According to MACE-MPA-0 (machine-learned potential), monoclinic TiCaGe$_{2}$O$_{7}$ (space group C2) (+0.5% biaxial strain in the (001) plane) has a strain energy per atom of 0.342 meV/atom and an avg. in-plane stress (+ = tension) of 0.856 GPa.